Computed values

GaIn₂P₂Sb (space group I4̄m2) was studied in PET-OMat-S (machine-learned potential) (remark: without LO-TO splitting), where its maximum zone-center phonon frequency (no LO-TO splitting) equals 300 1/cm.